According to DFT-r2SCAN, tetragonal Cs₂TcClF₅ in I4mm, #107 has a computed smallest valence-to-conduction band separation at the same k-point of 2.71 eV.